Computed values

We ran PBE0-D3(BJ)//ωB97X-D3(BJ) on the gas-phase dissociative ionization e⁻ + Mo(MeCp) → Mo + MeCp⁺ + 2 e⁻ (remark: not checked against measurements; a ground state's spin is unsure) and found that its thermochemical threshold energy at 0 K is 9.98 eV.